Computed values

formula, space group, case, functional, remark, result
trigonal CGe₄Sn₃, "P3m1, No. 156", "neutral tin vacancy (V_{Sn}) (site 1 of 3), 32-atom host supercell", optB88-vdW, -, density of states within about 0.4 eV of the Fermi energy 0.229 states/eV per atom
cubic Ga₃Mg, "Pm3̄m, No. 221", "neutral gallium vacancy (V_{Ga}), 32-atom host supercell", HSE06 hybrid DFT, doubtful, density of states within about 0.4 eV of the Fermi energy 0.329 states/eV per atom
Hf5S8, R-3m, "Se substituting for S (3-fold site), 1 in 16", r2SCAN-L, -, density of states within about 0.4 eV of the Fermi energy 0.326 states/eV per atom
tetragonal AgGe₄La₂Pd₃, "P4̄m2, No. 115", "neutral germanium-on-palladium antisite (Ge_{Pd}) (5-fold site), 30-atom host supercell", r2SCAN+SOC, -, density of states within about 0.4 eV of the Fermi energy 0.413 states/eV per atom
Ti5ZnAl4, P4/mmm, -, r2SCAN meta-GGA, -, density of states within about 0.4 eV of the Fermi energy 0.828 states/eV per atom
orthorhombic IrNiPd₄, "Amm2, No. 38", -, DFT (PBEsol), -, "density of states within about 0.4 eV of the Fermi energy 1.673 states/eV per atom; spin polarization near E_F -26.06 %; largest atomic spin magnetic moment 0.882 μ_B; energy of mixing ΔE_mix (reference states: IrNi₅ and IrPd₅, both in space group Amm2) 33.24 meV/atom"
Ba7Bi3O2, I4/mmm, "Sn substituting for Bi (9-fold site), 1 in 6", r2SCAN meta-GGA, -, density of states within about 0.4 eV of the Fermi energy 0.349 states/eV per atom
Zn3In2Ge3N8, Cmm2, "O substituting for N (next to 1 In and 3 Zn), 1 in 16", DFT (PBEsol), -, density of states within about 0.4 eV of the Fermi energy 0.092 states/eV per atom
AuCu6Sn5, P-6m2, -, MS0, -, density of states within about 0.4 eV of the Fermi energy 0.359 states/eV per atom
rhombohedral C₇Nb₂Ta₅, "R3̄m, No. 166", "boron on the carbon site (B_{C}) (site 2 of 4), 4.76% B-doped", rMS-RPBEl, -, density of states within about 0.4 eV of the Fermi energy 0.319 states/eV per atom
orthorhombic Co₇Ni₅, "Pmm2, No. 25", "neutral cobalt vacancy (V_{Co}) (site 1 of 5), 36-atom host supercell", HSE06 hybrid DFT, "doubtful: the cells may be in different spin or electronic states, so their differences needn't come from the stated change", density of states within about 0.4 eV of the Fermi energy 0.296 states/eV per atom; spin polarization near E_F -26.57 %; total spin moment per cell 51.2 μ_B; largest atomic spin magnetic moment 2.103 μ_B
trigonal N₂TiW, "P3m1, No. 156", -, r2SCAN meta-GGA, -, density of states within about 0.4 eV of the Fermi energy 0.564 states/eV per atom
cubic perovskite CuF₃K, -, -, DFT (PBEsol), -, density of states within about 0.4 eV of the Fermi energy 0.334 states/eV per atom
FeCo3Al2, P4/mmm, "Ir substituting for Co (8-fold site), 1 in 12", HSEsol, -, density of states within about 0.4 eV of the Fermi energy 0.169 states/eV per atom; spin polarization near E_F 33.42 %; total spin moment per cell 22.31 μ_B; largest atomic spin magnetic moment 3.240 μ_B
BaAuGe, P213, "Pt substituting for Au, 25% Pt", rev-vdW-DF2, -, density of states within about 0.4 eV of the Fermi energy 0.482 states/eV per atom
orthorhombic As₂Te₂TiZr, "Imm2, No. 44", "neutral tellurium-on-titanium antisite (Te_{Ti}), 30-atom host supercell", mTASK, -, density of states within about 0.4 eV of the Fermi energy 0.238 states/eV per atom
rhombohedral Ga₂InRuSc₄, "R3̄m, No. 166", "neutral gallium vacancy (V_{Ga}), 32-atom host supercell", DFT (PBEsol), -, density of states within about 0.4 eV of the Fermi energy 0.522 states/eV per atom
BaMnFeP2, I-4m2, -, DFT (PBEsol), -, density of states within about 0.4 eV of the Fermi energy 0.861 states/eV per atom; spin polarization near E_F -31.76 %; largest atomic spin magnetic moment 0.781 μ_B
tetragonal Pd₁₂Ti₃Y, "P4/mmm, No. 123", "neutral boron at an interstitial site (Bᵢ), 32-atom host supercell", DFT (PBEsol), -, density of states within about 0.4 eV of the Fermi energy 0.887 states/eV per atom
rhombohedral FeNb₃Zr₂, "R3̄m, No. 166", "cobalt on the iron site (Co_{Fe}), 1 in every 4 substituted", r2SCAN meta-GGA, -, density of states within about 0.4 eV of the Fermi energy 0.861 states/eV per atom
tetragonal BiZr, "P4/nmm, No. 129", -, AM05, -, density of states within about 0.4 eV of the Fermi energy 0.592 states/eV per atom
tetragonal FeSi₂, "P4/mmm, No. 123", "nickel on the silicon site (Ni_{Si}), 1 in every 16 substituted", AM05, -, density of states within about 0.4 eV of the Fermi energy 0.412 states/eV per atom
orthorhombic AuNbS₃, "Cmcm, No. 63", "neutral hydrogen at an interstitial site (Hᵢ), 30-atom host supercell", DFT (PBEsol), -, density of states within about 0.4 eV of the Fermi energy 0.170 states/eV per atom
Sc4AgZn2In, R-3m, "Mg substituting for Zn, 1 in 8", DFT (PBEsol), -, density of states within about 0.4 eV of the Fermi energy 0.890 states/eV per atom